Calculated properties

Calculations on Ca diffusion via vacancies in zirconium disilicide in Cmcm (substitutional on the Si site, bound to V_Si, lattice parameters c < a < b) with r2SCAN meta-GGA yield a Bader charge on Ca at the saddle point of 1.19 e, a local magnetic moment on Ca in the transition state of 0 μ_B, a saddle-point relaxation volume of 12.7 Å3, a nearest calcium-silicon distance at the transition state of 2.77 Å and a nearest calcium-zirconium distance at the transition state of 2.91 Å.
Calculations on Ca diffusion via vacancies in tungsten in Pm-3n (replacing tungsten, with a tungsten-site vacancy as its partner) with r2SCAN meta-GGA yield a Bader charge on Ca at the saddle point of 1.09 e, a local magnetic moment on Ca in the transition state of 0 μ_B, a saddle-point relaxation volume of 0.6 Å3 and a nearest calcium-tungsten distance at the transition state of 2.55 Å.
With r2SCAN meta-GGA, we obtain for substitutional Ca in osmium in P6_3/mmc a QTAIM atomic charge q(Ca) of 1.15 e, a local magnetic moment on Ca of 0 μ_B, a trace of the relaxation volume tensor of 6.8 Å3 and a minimum Ca-Os distance of 2.76 Å.
With r2SCAN meta-GGA, we obtain for Ca migration by the vacancy mechanism in Ta2N in P-31m (on Ta's site, paired with a vacancy of Ta) a Bader charge on Ca at the saddle point of 1.20 e, a local magnetic moment on Ca in the transition state of 0 μ_B, a saddle-point relaxation volume of 4.8 Å3 and a nearest calcium-nitrogen distance at the transition state of 2.25 Å.